diamond cubic Si in Fd-3m, Au on Si's site next to Ga on Si's site, charge -2, atom: Au with 3 Si at 2.36 Å and 1 Ga at 2.61 Å, part of the defect by r2SCAN ΔSCF (remark: such values missed their lab check, which had only other elements; the reference defect: the ground state's spin is unsure; one k-point can split like atoms by about 0.3 eV; the frozen core may make Au's shifts too large; less sure, as charge may have moved towards the hole) → Au 4f BE shift referenced to the gold-on-silicon defect with charge -1 -0.66 eV, final-state screening term in ΔEB(Au 4f) relative to Au_Si(q = -1) 0.11 eV
HZO in Pc, monoclinic, La_Hf-Si_Hf complex, polar orthorhombic phase, Hf and Zr in alternate (001) planes, charge 0, spin 1/2, about C1 symmetry, nucleus: Zr with 7 O at 2.06 to 2.33 Å, 2.17 Å from the atom with the most spin by PBEsol on HSE06 geometries (remark: a lower, rearranged state exists; the isotropic part lacks core polarization) → anisotropic component (A∥ − A_iso)/2 of the ⁹¹Zr hyperfine tensor -2.95 MHz